DFT results

## PtSnS [Pca21], (100) surface, ending in SnS over Pt
r²SCAN results
position of filled surface states above the valence band edge: 0.47 eV
depth of empty surface states below the conduction band minimum: 0.17 eV
azimuthally averaged tensile surface stress: -0.6 N/m

## (11-20)-oriented hexagonal neodymium orthophosphate surface, outermost layer a half layer of O, subsurface a half layer of O, a half layer of Nd2P2, a half layer of O, 2 O, a half layer of O and NdP
r²SCAN results
remark: 4f levels left out
position of filled surface states above the valence band edge: 0.51 eV
azimuthally averaged tensile surface stress: 1.4 N/m

## (100)-oriented Ge1 S2 Se2 Sr2 surface [Ama2, #40], outermost layer a half layer of Sr, subsurface Se
r2SCAN+rVV10 results
position of filled surface states above the valence band edge: 0.17 eV
azimuthally averaged tensile surface stress: 0.1 N/m

## (001)-oriented C6H12N2O6P2Zn2 surface [P21/c, #14], outermost layer Zn, subsurface O
r2SCAN+rVV10 results
position of filled surface states above the valence band edge: 1.58 eV
depth of empty surface states below the conduction band minimum: 0.91 eV
azimuthally averaged tensile surface stress: -0.7 N/m

## (001)-oriented sodium tetrafluoroaluminate surface [Cmcm, #63], outermost layer a half layer of F, subsurface NaAlF
r²SCAN results
position of filled surface states above the valence band edge: 0.86 eV
depth of empty surface states below the conduction band minimum: 0.18 eV
azimuthally averaged tensile surface stress: 1.1 N/m

## (20-1)-oriented Nd1 O8 Rb1 W2 surface [C2/c, #15], outermost layer O (out of 3 O), subsurface 2 O (out of 3 O), W, O, RbNd, O, W, 3 O, 3 O and W
r²SCAN results
remark: 4f levels left out
position of filled surface states above the valence band edge: 0.15 eV
azimuthally averaged tensile surface stress: 0.6 N/m

## (001)-oriented Ge2 Mg1 O5 surface [P-1, #2], outermost layer a half layer of Ge, subsurface O
r²SCAN results
position of filled surface states above the valence band edge: 0.51 eV
depth of empty surface states below the conduction band minimum: 0.12 eV
azimuthally averaged tensile surface stress: -1.8 N/m

## (001)-oriented La1 P7 surface [P21/c, #14], outermost layer P, subsurface P, P and P
r²SCAN results
position of filled surface states above the valence band edge: 0.61 eV
azimuthally averaged tensile surface stress: 1.2 N/m

## (10-11)-oriented Bi2 O6 Sr1 surface [P-31m, #162], outermost layer O, subsurface O and Bi
r²SCAN results
position of filled surface states above the valence band edge: 0.50 eV
azimuthally averaged tensile surface stress: 0.8 N/m

## (10-11)-oriented Ba1 C2 F2 O6 Pb2 surface [R-3m, #166], outermost layer Pb, subsurface O (out of 3 O), F, C, 2 O (out of 3 O) and Ba
r2SCAN+rVV10 results
position of filled surface states above the valence band edge: 0.16 eV
depth of empty surface states below the conduction band minimum: 0.48 eV
azimuthally averaged tensile surface stress: 0.6 N/m

## (010)-oriented Ir1 K2 Na2 O4 surface [P21/c, #14], outermost layer 2 O, subsurface 2 Na
r²SCAN results
position of filled surface states above the valence band edge: 0.63 eV
depth of empty surface states below the conduction band minimum: 0.12 eV
azimuthally averaged tensile surface stress: -0.9 N/m

## half-Heusler TaCoSn [F-43m], (110) surface, ending in TaCoSn over TaCoSn
r²SCAN results
position of filled surface states above the valence band edge: 0.33 eV
depth of empty surface states below the conduction band minimum: 0.73 eV
azimuthally averaged tensile surface stress: 2.0 N/m